First-principles data

According to r²SCAN, monoclinic Ge2BiSbS5 (Cm) has a hole mass (harmonic mean over directions) of 0.461 m_e. At the TM level, orthorhombic Zn3TeS2 (I2_12_12_1) shows a hole mass (harmonic mean over directions) of 0.520 m_e. At the HSE06 level, Rb3Ag2AuCl6 (C2/m) (remark: doubtful) shows a hole mass (harmonic mean over directions) of 3.516 m_e. At the PBEsol level, hexagonal Mo3WN8 (P-6m2) shows a hole mass (harmonic mean over directions) of 0.420 m_e, a shear modulus (Hill average) of 225.3 GPa, a Young's modulus (Hill average) of 559.2 GPa, an elastic constant C11 of 569.7 GPa, an elastic constant C12 of 187.9 GPa and an elastic constant C13 of 205.4 GPa.